Simulation summary

Crystal & Space group & Theory & Phonon-limited basal-plane resistivity at room temperature [μΩ cm] & Phonon-induced electrical resistivity in the c direction at room temperature [μΩ cm] & Electron-phonon coupling constant λ & Average distance an electron travels between collisions at room temperature [nm] \\
\hline
CaZn2Ag2 & I4/mmm & r2SCAN meta-GGA & 10.21 & 9.198 & 0.358 & 11.47 \\
AgPd & I41/amd & r2SCAN meta-GGA & 2.681 & 3.688 & 0.058 & 65.91 \\
CaNi$_{2}$As$_{2}$ & P$\bar{3}$m1 & GGA-PBEsol & 14.30 & 33.14 & 0.359 & 7.412 \\
Ag$_{2}$Pt$_{5}$Cu & I4/mmm & r2SCAN meta-GGA & 7.055 & 10.19 & 0.228 & 13.54 \\
ZrV$_{2}$B$_{2}$ & I4/mmm & r2SCAN meta-GGA & 11.26 & 13.00 & 0.288 & 9.938 \\
Hf$_{2}$CP & P6$_{3}$/mmc & r2SCAN meta-GGA & 18.96 & 104.3 & 0.448 & 5.644 \\
TiZn$_{5}$Sb & P4/mmm & r2SCAN meta-GGA & 25.85 & 34.71 & 0.513 & 5.057 \\
ZrZn$_{2}$Ga & P4/mmm & r2SCAN meta-GGA & 12.01 & 15.43 & 0.257 & 13.25 \\